## clean (0001) facet of Ru, reaction HfCp2Me2 → Hf(C5H5)Me2* + C5H5* (HfCp2Me2 = bis(cyclopentadienyl)dimethylhafnium) at a full inhibitor layer of acetic acid (bound by AcOH → C2H3O2* + ½ H2; 7.6 per nm²), less one molecule per cell,, at a gas pressure of 10 Pa, in a 1.57 nm² simulation cell
transition-state theory on r2SCAN+rVV10 results
remark: not checked against measurements; a surface atom is drawn up, over an unknown barrier; from a constrained structure, not a true saddle; with estimated vibrations
log10 of the prefactor of the reaction from the adsorbed state in s⁻¹ at 250 °C: 10.6
log k (base 10, k in s⁻¹) for the surface reaction from the adsorbed state at 250 °C: -48.2